First-principles data

With DFT-r2SCAN, we obtain for the (11-20) surface of K4ZnSb2 (space group R-3m) (8.9 Å film) an electron affinity of 2.35 eV.